Simulation summary

When PtRbH2Cl8 [P-1] is calculated with r2SCAN+rVV10, the net magnetization is 0.1 μB per atom.